revPBE run on Ti₂ZrPb₃O₉ (Pm) finished: calculated smallest direct gap = 2.231 eV
r²SCAN run on zinc-blende AlP (F-43m), +2% biaxial strain in the (001) plane finished: calculated smallest direct gap = 3.625 eV; vs observed: unstrained AlP (cubic, F-43m): smallest direct gap 3.6 eV (4.2 K, at Γ point)
LDA run on tetragonal BaTiO3 (P4mm) finished: calculated smallest direct gap = 2.187 eV; vs observed: smallest direct gap 3.13 eV (tetragonal, single crystal, 298 K, from k^2 extrapolation, optical absorption edge)
r²SCAN run on ordered MgS₀.₅Te₀.₅ (P4/mmm), at 4 GPa finished: calculated smallest direct gap = 1.895 eV